Calculated properties

We ran DD-PBE0 on HSE06 geometries on P on O's site in InGaZnO4 in P2/m (Ga and Zn ordered in rows, charge +2, spin 1/2, on the O site with 2 Ga and 2 Zn at a mean 2.03 Å, about C1 symmetry, nucleus: Zn with 3 O at 1.83 to 1.99 Å and 1 P at 2.30 Å, 2.3 Å from the atom with the most spin) (remark: this charge is never the stable one; the isotropic part lacks core polarization) and found that its ⁶⁷Zn Fermi contact parameter a is 22.6 MHz and its axial hyperfine parameter b(⁶⁷Zn) (where A∥ = a + 2b) is 12.3 MHz.
When t-phase HfO₂ (space group P42/nmc) with 9.38 cation% Ce (cell and ions relaxed to zero stress, single Hf₂₉Ce₃O₆₄ SQS cell) is calculated with DFT (LDA) (remark: not checked against measurements), the tr(ε_∞)/3 is 5.51.
We ran ωB97M-V//ωB97X-D3(BJ) on gaseous TaCl4(NH2) (name: amidotetrachlorotantalum) (remark: not checked against measurements) and found that its IP_vert is 10.70 eV, its adiabatic ionisation energy is 9.53 eV, its EA (vertical) is 2.04 eV, its EA_adiab is 2.32 eV and its anion VDE is 2.60 eV.
We ran DD-r2SCAN on a nearest-neighbor V_O–V_O pair in zircon-type ZrSiO₄ (lowest-energy configuration for each charge state) (remark: not checked against measurements) and found that its V_rel (q = +1, E_F = VBM) is -2.6 Å³ and its trace of the relaxation volume tensor for q = +1, E_F at the CBM is 1.7 Å³.
When the fcc Ir(111) / 1 atomic plane of bcc Mo(110) / fcc Ir(111) junction (layers named in order from the bottom, domain matching 15:14:15 in surface cells, strain within 1.4%, close-packed rows offset in azimuth by 11° then 11° relative to the preceding layer, one lead twinned relative to the other) is calculated with LAK + Landauer transport (remark: the same calculation in r2SCAN missed its lab check on sharp joins of pure metals; an idealized interface; a layer is distorted or partly rebuilt), the specific resistance (resistance × area) is 0.941 fΩ m², the R̄ is 63.5 % and the ballistic Landauer conductance per unit area is 0.6750 ×10¹⁵ S/m².
When H/Si(111), coverage 15.6 H nm⁻², adsorbed on the clean 2×2 adatom/rest-atom reconstruction (cell area 1.53 nm²) is calculated with r2SCAN+rVV10 (remark: a rebuilt layer, which a real surface needn't reach; this method missed its lab check on level shifts), the vacuum level shift relative to the unmodified surface, referenced to the electrostatic potential deep in the slab is -0.20 eV.
We ran PBEsol (partly with r2SCAN force constants) + T-matrix and Boltzmann transport on an Au_Si center in beta-silicon nitride in P6₃/m, #176 (off-site Au, q = -3, direction-averaged, carrier scattering not included) (remark: the same calculation in r2SCAN missed its lab check on dopants that give free carriers; the defect's scattering is probably a little low; this method makes the pure crystal's conductivity far too high) and found that its phonon thermal conductivity at 300 K and a defect density of 1 × 10¹⁷ cm⁻³ is 161 W/(m·K), its k_L (300 K, defect conc. 1e18 cm⁻³) is 150 W/(m·K), its lattice heat conductivity for 1 × 10¹⁹ defects per cubic centimeter at 300 K is 99.7 W/(m·K) and its lattice heat conductivity for 1 × 10²⁰ defects per cubic centimetre at 300 K is 34.6 W/(m·K).
When a vacuum-separated Hf₀.₅Zr₀.₅O₂ (111) slab containing 3 cation planes and constructed from the non-centrosymmetric orthorhombic structure (space group Pca2_1) (P ∥ c, alternating Hf/Zr planes, 4 H₂O(ads)/45 Å² on each face) is calculated with one-shot HSE06 on r2SCAN+rVV10 orbitals and geometries (remark: the same calculation in r2SCAN+rVV10 missed its lab check; includes the effect of the field from its faces' net charge), the adsorption energy per H₂O relative to the bare film (negative if favorable) is -0.984 eV.
When the reaction Rh(CH3C(O)CHC(CH2)O)(acac)2* → Rh(acac)2* + CH3C(O)CHC(CH2)O* on Si-terminated MnP-type RhSi(011) (axes b < a < c) (acac: acetylacetonate) is calculated with r2SCAN+rVV10//rev-vdW-DF2 (remark: the same calculation in rev-vdW-DF2 missed its lab check; the barrier may be too low, as DFT didn't follow the whole path; the saddle is mainly another motion than the bond's breaking), the transition-state energy relative to the adsorbed reactant is 1.30 eV.
When an In atom (neighbours O at 2.12, 2.15, 2.17 and 2.27 Å; nearest metal Zn at 3.16 Å; 1.84 Å from the defect) with the most spin in its sphere at an O vacancy (charge +1; the missing O was bonded to 1 In and 2 Zn; nearest metals Zn at 1.8 Å, In at 1.8 Å, Zn at 1.9 Å, Ga at 3.5 Å and Ga at 3.7 Å) in amorphous phase of In-Ga-Zn-O with 1:2:1 cation stoichiometry is calculated with LAK on r2SCAN geometries (remark: a learned potential made the glass; this form is never the stable one in HSE06), the integrated s spin density within the atom's PAW sphere is 0.143 electrons, the p-orbital spin population in the atom's PAW sphere is 0.074 electrons and the d-orbital spin population in the atom's PAW sphere is 0.002 electrons.
When the reactant complex of the gas-phase ligand exchange SiH3N(CH3)2 + AlH3 → SiH4 + AlH2(N(CH3)2) (in the singlet electronic state) is calculated with ωB97X-D3(BJ), the relative entropy at 298 K and 1 bar (vs. separated reactants) is -156.1 J/(mol K) and the Hirshfeld fragment charge (first reactant) is 0.30 e.
When a parallel heterobilayer of HfSe₂ on GaSe with AbbA CaB stacking (stacking listed bottom to top, anions in uppercase, layers strained to a common in-plane lattice constant) is calculated with HSE06 on r2SCAN+rVV10 geometries (remark: not checked against measurements), the computed VBM–CBM gap is 1.3 eV.
We ran transition-state theory on r2SCAN+rVV10 on the reaction OH* + benzotriazole → C6H4N3* + H2O on amorphous Al₂O₃ surface bearing 7.2 OH groups per nm² (in-plane cell area 1.11 nm², pressure of the gas 10 Pa) (remark: this method missed its lab check on sticking probabilities; a higher saddle may lie on the way; one patch of a glass that a learned potential made; other bonds change too; the slab has a lower form) and found that its lg(k_rev/s⁻¹), T = 250 °C is 13.0 and its base-10 logarithm of the reactive sticking coefficient, 250 °C is -0.2.
When the splitting of adsorbed SiHBr₂ into adsorbed SiHBr and one bromine adatom on the silicon-terminated (210) face of TiSi (axis lengths b < c < a) is calculated with harmonic transition-state theory on RPBE//rev-vdW-DF2, the log10(k_f/s⁻¹) at 200 °C is 11.6, the log10(k_f/s⁻¹) at 300 °C is 11.8, the log10(k_f/s⁻¹) at 400 °C is 12.0 and the base-10 logarithm of the per-site reverse rate constant in s⁻¹ at 300 °C and unit coverages is 11.1.
When randomly placed Al atoms on Hf sites in HfN in Fm-3m (12.0 per 100 lattice sites, or 24% of the Hf sites) is calculated with DFT-PBEsol, the calculated density is 12.1 g cm⁻³ and the relative volume difference from the pristine crystal with the same number of sites (uncertain by 0.5 percentage points or more) is -5.2 %.
When a layer of atomically adsorbed hydrogen on the Si termination of ZrSi₂(021) (axis convention c < a < b) (A = 0.92 nm²) is calculated with RPBE//rev-vdW-DF2 (remark: not checked against measurements; the surface itself rearranges), the E_f per adsorbate at 10.9 nm⁻² (average, referenced to H₂(g)) is -0.10 eV, the E_f per adsorbate at 15.3 nm⁻² (average, referenced to H₂(g)) is -0.05 eV and the E_f per adsorbate at 22.9 nm⁻² (average, referenced to H₂(g)) is 0.06 eV.
We ran DFT-HSE06 on a V_O–La complex (2 La in place of 2 Hf adjacent to the vacancy) near the HfO₂/InGaZn₄O₇ interface (both amorphous) (d_int = 0.2 Å (in a-HfO₂, from interface #1)) (remark: one site in one model; shallow levels aren't counted) and found that its stable charge state at the VBM of amorphous InGaZn₄O₇ is 2 e and its q(E_F = E_CBM), a-InGaZn₄O₇ is 0.00 e.
When SiH2(NHtBu)2 adsorbed on Si0.5Ge0.5(100)-(2×1), with one Cl on each dimer atom (not dissociated, surface concentration 0.41E14 cm-2) is calculated with HSE06-D3//r2SCAN+rVV10 (remark: not checked against measurements; one random arrangement of the alloy), the adsorption energy (negative if bound) is -0.55 eV.
When substitutional F on the O site in amorphous In-Zn-O (In:Zn = 1:2) (at an O site with original Zn–O bonds of 1.95 and 2.03 Å and In–O bonds of 2.12 and 2.51 Å) is calculated with HSE06 (relaxed in HSE06) (remark: a learned potential made the glass; not checked against measurements; one site in one model), the V_O filling energy per ½F₂ (charge 0 vacant, +1 occupied, ε_F at the CBM, negative if energy is released) is -4.51 eV and the V_O filling energy per ½F₂ (charge +2 vacant, +1 occupied, ε_F at the CBM, negative if energy is released) is -4.22 eV.
We ran DFT-r2SCAN on a TaN(001)/a-SiO₂/TaN(001) stack with 4.0 additional O atoms per nm² (at interface 1) (remark: one small model of the interface; the same calculation in HSE06 failed its lab check on electron barriers) and found that its p-type Schottky barrier height (Fermi level to oxide VBM) is 3.36 eV.
When a shorted capacitor of polar (Pca21) HfO2 (111) between N-ended WN(0001) electrodes (6 cation planes thick, NiAs-type WN strained to fit the film, abrupt single-domain model, polarization counted from cubic fluorite, planes counted from the interface that the polarization points away from) is calculated with r2SCAN+rVV10 (remark: not checked against measurements; the electrode is strained by up to 5.0%; an electrode reconstructed), the out-of-plane polar displacement of cations relative to anions in cation layer 1 is 0.18 angstrom, the out-of-plane polar displacement of cations relative to anions in cation layer 2 is 0.19 angstrom, the out-of-plane polar displacement of cations relative to anions in cation layer 3 is 0.19 angstrom, the out-of-plane polar displacement of cations relative to anions in cation layer 4 is 0.20 angstrom, the out-of-plane polar displacement of cations relative to anions in cation layer 5 is 0.20 angstrom and the out-of-plane polar displacement of cations relative to anions in cation layer 6 is 0.28 angstrom.
We ran ωB97M-V//PBE0-D3(BJ) on the gas-phase reaction Ru(allyl)2(cod) + NH3 → Ru(allyl)(NH2)(cod) + propene (cod: 1,5-cyclooctadiene) (remark: not checked against measurements; the barrier from the reactants' complex may be much higher) and found that its one-step activation enthalpy at 298 K relative to the separated reactants is 154.0 kJ/mol, its Δ‡G (one step, 298 K, 1 bar, from separated reactants) is 194 kJ/mol, its Δ‡G (one step, 500 K, 1 bar, from separated reactants) is 223 kJ/mol and its Δ‡G (one step, 700 K, 1 bar, from separated reactants) is 251 kJ/mol.
When a nearest-neighbor Al_Hf–N_O pair in m-hafnia (defect charge +3, O site with CN = 3, C1 point symmetry) is calculated with HSE06 at r2SCAN's lattice, the smallest bond length r(N–O) at the defect centre is 1.292 angstrom and the ⟨d(Al–O)⟩ over 3 O neighbors of the defect Al is 1.844 angstrom.
When a lone Al adatom at an A-type step edge on the Al(111) surface is calculated with transition-state theory on RPBE with r2SCAN+rVV10's prefactor (remark: the same calculation in r2SCAN+rVV10 missed its lab check on barriers; the prefactor is assumed, and may be tenfold off; only a scale, as the barrier is under 3 kT), the exchange-mediated step-descent rate per path, 25 °C is 4.5e+11 s⁻¹, the exchange-mediated step-descent rate per path, 100 °C is 6.3e+11 s⁻¹, the exchange-mediated step-descent rate per path, 250 °C is 9.4e+11 s⁻¹ and the exchange-mediated step-descent rate per path, 400 °C is 1.2e+12 s⁻¹.